First-principles data

With r2SCAN, from the Fermi surface, we obtain for RuGaAl (P4/nmm) a mean plasma energy ħω_p of 1.01 eV.
With r2SCAN, from the Fermi surface, we obtain for LiRhSn4 (I4/mcm) a mean plasma energy ħω_p of 3.21 eV.
Calculations on Nb2Pd (#69) with r2SCAN+rVV10, from the Fermi surface yield a mean plasma energy ħω_p of 6.00 eV.
With r2SCAN, from the Fermi surface, we obtain for Ti5Ru7Sb3 (R3m) a mean plasma energy ħω_p of 1.35 eV.
With r2SCAN+rVV10, from the Fermi surface, we obtain for Bi7Ni2I4 (C2/m) a mean plasma energy ħω_p of 2.23 eV.
With r2SCAN, from the Fermi surface, we obtain for Y2Pt (Pnma) a mean plasma energy ħω_p of 2.45 eV.
Calculations on Sc2NbCrC3 (#63) with r2SCAN+rVV10, from the Fermi surface yield a mean plasma energy ħω_p of 2.52 eV.
With r2SCAN+rVV10, from the Fermi surface, we obtain for Ca2InN (#63) a mean plasma energy ħω_p of 2.80 eV.
With r2SCAN+rVV10, from the Fermi surface, we obtain for CaIn5N2 (#164) a mean plasma energy ħω_p of 4.43 eV.
With r2SCAN, from the Fermi surface, we obtain for Zr3Mo3BP2 (P-62m) a mean plasma energy ħω_p of 2.56 eV.
Calculations on LaPtSi3 (I4mm) with r2SCAN, from the Fermi surface yield a mean plasma energy ħω_p of 4.51 eV.
With r2SCAN+rVV10, from the Fermi surface, we obtain for La2H5 (#166) a mean plasma energy ħω_p of 2.10 eV.
Calculations on TiV2Re (#225) with r2SCAN, from the Fermi surface yield a mean plasma energy ħω_p of 6.20 eV.
With r2SCAN+rVV10, from the Fermi surface, we obtain for ThC2 (C2) a mean plasma energy ħω_p of 4.70 eV.
With r2SCAN+rVV10, from the Fermi surface, we obtain for Sc5Re2C7 (Cmmm) a mean plasma energy ħω_p of 2.96 eV.
Calculations on V3Ga2Al7 (#139) with r2SCAN, from the Fermi surface yield a mean plasma energy ħω_p of 1.11 eV.